Formula  Symmetry  Case  Method  Remark  Result
the transition state of the gas-phase oxidative addition Ir(Me-amd)(CO) + H2O → IrH(Me-amd)(OH)(CO)  -  singlet path; Me-amd: N,N'-dimethylacetamidinate  ωB97X-D3(BJ)  -  length of the breaking O–H bond 1.39 Å; Mayer bond order (MBO) of the O–H bond being broken 0.33; d(Ir–O) of the forming bond 2.09 Å; Mayer bond order of the incipient Ir···O bond 0.61; d(Ir–H) of the forming bond 1.61 Å; Mayer bond order of the incipient Ir···H bond 0.73
Al₇BN₈  Cm  interstitial zinc atom, ordered phase of the alloy, optimal growth conditions for incorporation, Zn chemical potential 0 eV relative to its elemental reference  r²SCAN with HSE06 band edges  a lower state may be missing; the guest may have taken a host atom's site; not checked against measurements  energy of formation for net charge 0 with the electron chemical potential at the VBM 4.39 eV
third transition state in the aqueous cleavage of the Si-O bond of Si(NH2)2(OH)-OSiH3 (a cluster model of silicon oxynitride) by two HF  -  3 further explicit waters, etchant at 1 mol/L, its parts already together, associative path; at this point: Si-O forms and H transfer  B3LYP-D4/C-PCM  -  Si-O bond distance (bond to the leaving group) 1.655 Å; magnitude of the imaginary frequency ν‡ 63 cm-1; incipient Si–O bond length 2.689 Å; angle between the incoming and leaving groups at the reaction center 80 °
InP  -  chromium-for-indium substitution, total spin moment of 2 μB in the +1 charge state and 3 μB in the 0 charge state  HISS + one-dimensional multiphonon theory with HSE06 coupling  may be a broken-symmetry spin state; such values missed their lab check badly, and real capture can be far faster  hole capture cross-section σp at 300 K via direct multiphonon emission, defect charge q = 0 before capture 1.4e-14 cm²
hydroxylated monoclinic HfO2(-111), with 2.3 terminal OH, 2.3 bridging OH and 2.3 H2O per nm²  -  surface Hf atom (bonded to 6 O, and to Cl of the adsorbate; 1.9 Å below the adsorbate-free surface's top heavy atom; one of 2 alike) beside reacted Si2Cl6 (split into Cl4Si2 (on O) and 2 × Cl (on Hf)), coverage 0.76 per nm²  r²SCAN ΔSCF on r²SCAN+rVV10 geometries  its lab check passed, but had no case like this; other products may be lower; less sure for a transition metal in a compound  Hf 4f7/2 binding energy shift relative to the substrate peak 0.09 eV; Hf 4f7/2 initial-state shift vs. the substrate line 0.03 eV; final-state (screening) contribution to the Hf 4f7/2 binding energy shift from the substrate line 0.06 eV
added chlorine atom in amorphous Ru₇₀Ta₃₀  -  in one cell, at the highest saddle of the easiest endless path, with nearby atoms Ru 2.22, Ta 2.30, Ta 2.42, Ru 2.44, Ru 2.61, Ta 2.77, Ta 2.79 Å away  r2SCAN meta-GGA  a learned potential made the glass  Cl Bader charge -0.86 e; approximate volume change per added Cl atom 17.6 Å^3; max. displacement u_max of the host atoms (reached by Ta) 0.87 Å
m-HfO₂(010) between Pt(111) electrodes  -  O atom (bonded to 1 Si at 1.75 Å and 3 Hf at 2.17 to 2.35 Å; bonded to the added Si; 4.1 Å into the monoclinic HfO2(010) from the electrode's outer plane) at Si on Hf's site (3.2 Å into the monoclinic HfO2(010) from the electrode's outer plane) in a stack  r²SCAN ΔSCF  atoms' shifts narrowly missed their lab check; one small model of the interface; atoms move off their sites  defect-induced shift in the O 1s binding energy of the same atom 1.37 eV
a-SiO₂, surface OH number density = 4.1 per nm²  -  etch step (*O)SiF3 + HF(g) + NH3(g) → *OH + NH3(g) + SiF4(g) (HF breaking the last Si-O back bond, with NH3 as the proton's relay; once the site has reacted with 1 HF), initial bond lengths at one Si site: Si–F 1.56, 1.57, 1.57 Å, Si–O 1.59 Å, cell area 1.45 nm²  r²SCAN+rVV10  not checked against measurements; one patch of a glass that a learned potential made; one site of one small amorphous model; the surface is metastable, as it has a lower form  net reaction energy including product desorption, relative to the separated reactants 0.02 eV; lowest reaction energy found among the sites, separated reactants to separated products -0.16 eV